Task: estimate the DFT (r2SCAN) result for monoclinic Zr4C3 (C2/m).
Answer: crystallographic density Dx 6.38 g cm⁻³, E_compound − E_competing phases 116 meV atom⁻¹, atomization energy per atom 7.33 eV atom⁻¹ and DOS at the Fermi level 0.32 per eV per atom

Task: estimate the r2SCAN+D4 result for rhombohedral AlSiS (R-3m).
Answer: formation energy of a surface S vacancy 4.48 eV

Task: estimate the DFT (r2SCAN) result for W3Al4Ge2 (C2).
Answer: bulk modulus K 183 GPa

Q: What does DFT (r2SCAN) give for a dilute Cu impurity in orthorhombic Ru3Rh (Pmmn)?
A: The solution energy of Cu relative to its pure element is 0.53 eV, the Cu solution enthalpy at saturation is 0.53 eV, the volume change per Cu solute atom is -1.5 Å³ and the solution enthalpy difference (at saturation minus from the element) is 0.00 eV.

Q: What does rev-vdW-DF2 give for Ta5Se2 (I4/mmm)?
A: The volume is 19 A^3/atom.

Task: estimate the DFT (r2SCAN) result for the (001) surface of Sb(SeO4)F3 (P212121).
Answer: r²SCAN adsorption energy of NH3 -1.70 eV

Task: estimate the the study of adsorption in HSE06+D4 (starting from r2SCAN's structures) result for α-niobium hemicarbide(211) (Pnma).
Answer: E_ads(H) from HSE06+D4 -1.593 eV

Task: estimate the DFT (r2SCAN) result for orthorhombic Zr3AsO (Cmcm).
Answer: E_f -1.7 eV atom⁻¹

Q: What does r2SCANh give for monoclinic Bi12Sc11AlO48 (C2)?
A: The theoretical band gap including spin-orbit coupling is 2.45 eV, the crystallographic density Dx is 7.11 g cm⁻³ and the E_compound − E_competing phases is 39 meV atom⁻¹.

Task: estimate the the study of a defect (r2SCAN, along one configuration coordinate) result for Ca on Y's site in Y4Al2O9 (P21/c).
Answer: defect electron-phonon coupling strength (Huang-Rhys S) 24.3 and room-temperature linewidth of the acceptor emission band 0.738 eV

Task: estimate the hybrid DFT (HSE06) result for BiTeSe3 (P1).
Answer: theoretical bandgap energy 0.6 eV

Q: What does DFT (r2SCAN) give for tetragonal NiHf2N2(001) (I4/mmm) (remark: on (001), next to Hf and N)?
A: The r2SCAN activation energy for dissociation of adsorbed H2 is 0.84 eV, the ΔE‡_diss from H2(g) (r²SCAN) is 0.752 eV, the r2SCAN energy of H2 fragments coadsorbed on neighboring sites is 0.71 eV and the r2SCAN saddle-point energy for H2 dissociation is 0.75 eV.

Task: estimate the DFT (r2SCAN) result for cubic thallium hexafluorogermanate (Fm-3m).
Answer: net magnetic moment μ 0.0 μ_B/atom

Task: estimate the BEEF-vdW, on RPBE's structures result for hexagonal Fe6Si2B(11-21) (P-62m).
Answer: O adsorption energy (BEEF-vdW) -1.02 eV

Q: What does DFT (r2SCAN) give for tetragonal Pt2AuH2 (I4/mmm)?
A: The net magnetic moment μ is 0.0 μ_B/atom.

Q: What does hybrid DFT (HSE06) give for neutral v_O in zircon thorium orthogermanate (at the O-rich extreme)?
A: The formation energy E_f is 4.1 eV.

Task: estimate the DFT (r2SCAN) result for orthorhombic Hf3NiO (Cmcm).
Answer: E_f -1.4 eV atom⁻¹

Task: estimate the r2SCAN+rVV10 result for chalcopyrite magnesium germanium diarsenide(110).
Answer: electron affinity (semilocal DFT) 4.10 eV and semi-local DFT ionization potential (IP) 5.20 eV

Q: What does a search for surface states (r2SCAN+rVV10) give for wurtzite-kesterite CZSiS?
A: The theoretical band gap narrowing due to unoccupied surface states is 0.00 eV, the theoretical extent of occupied surface states into the band gap is 0.12 eV and the theoretical portion of the bandgap spanned by surface states is 0.12 eV.

Task: estimate the RPBE result for the (110) surface of YIrGa3 (Pm-3m).
Answer: adsorption energy of CO calculated with the RPBE functional -1.502 eV

Q: What does hybrid DFT (HSE06) give for LiInSe2 (Pna21)?
A: The theoretical bandgap energy is 2.7 eV.
As measured, it has a band gap of 2.85 eV.

Q: What does RPA, on RPBE's structures give for cubic TbCu4Ag(111) (F-43m) (sites: 1)?
A: The E_ads(S) from the RPA is -2.98 eV.

Q: What does an optimally tuned hybrid (PBE-based, with a spin-orbit correction) give for rhombohedral Li2Ba2Se3 (R-3m)?
A: The theoretical lowest direct band gap minus fundamental band gap from the optimally tuned hybrid is 0.32 eV.

Task: estimate the DFT (r2SCAN) result for hexagonal hafnium diboride.
Answer: crystallographic density Dx 11.20 g cm⁻³, E_compound − E_competing phases -273 meV atom⁻¹, atomization energy per atom 7.34 eV atom⁻¹ and DOS at the Fermi level 0.09 per eV per atom
Experiment gives it a density of 11.2 g/cm³ (ceramic, bulk density) and a cohesive energy of 494 kcal/mol (derived from formation enthalpy at 298 K).